| formula | symmetry | theory | calculated band gap E$_g$ [eV] |
|---|---|---|---|
| INbO$_2$ | Pnma | HSE06 hybrid DFT | 1.86 |